Simulation summary

compound  space group  system  theory  calculated minimum vertical band gap [eV]
HfSiO4  Cmmm  (010) surface, 9.8 Å film  DFT (PBE)  0.969
Sb2SSeTe  R3m, #160  free-standing 2D crystal, thickness 1 layer  HSE03  1.251
ThTe2I2  C2/m, #12  -  hybrid DFT (HSE06)  1.538
BaAg2TiSe4  I222, #23  (001) face, d_slab = 8.4 Å  DFT-LDA  1.158